Calculated properties

## Mo at the Σ11 (113)[1-10] symmetric tilt grain boundary in fcc Cu, substituting for Cu, 3.14 solute atoms per nm²
r2SCAN results
remark: the functionals differ on the solute's moment
molybdenum solute magnetic moment: 1.28 μ_B